Calculated properties

TlPbMnCl5 in C2/c | r²SCAN+U+rVV10 | electron density-of-states effective mass 1.9 m0 | N$_{c}$ at room temperature 6.5e+19 cm^-3 | energy distance to the next-lowest conduction band with the same spin orientation 0.13 eV | valence-band hole effective mass 3.8 m0 | m$_{h}$* (DOS) 6.1 m0 | N$_{v}$ at room temperature 3.7e+20 cm^-3
EuNpO3 in Pnma | DFT (r2SCAN) | electron density-of-states effective mass 1.1 m0 | N$_{c}$ at room temperature 2.7e+19 cm^-3 | energy distance to the next-lowest conduction band with the same spin orientation 0.05 eV | separation between E$_{c}$↑ and E$_{c}$↓ 0.77 eV | m$_{h}$* (DOS) 32 m0 | N$_{v}$ at room temperature 4.6e+21 cm^-3
VK$_{3}$Si$_{2}$O$_{7}$ in Cmcm, orthorhombic | r²SCAN+U | electron density-of-states effective mass 7.7 m0 | N$_{c}$ at room temperature 5.4e+20 cm^-3 | energy distance to the next-lowest conduction band with the same spin orientation 0.00 eV | valence-band hole effective mass 9.1 m0 | m$_{h}$* (DOS) 6.7 m0 | N$_{v}$ at room temperature 4.3e+20 cm^-3
SrPH in P2$_{1}$/m, monoclinic | DFT (r2SCAN) | electron density-of-states effective mass 0.79 m0 | N$_{c}$ at room temperature 1.8e+19 cm^-3 | energy of the next conduction band above the lowest one 0.00 eV | valence-band hole effective mass 0.52 m0 | m$_{h}$* (DOS) 0.74 m0 | N$_{v}$ at room temperature 1.6e+19 cm^-3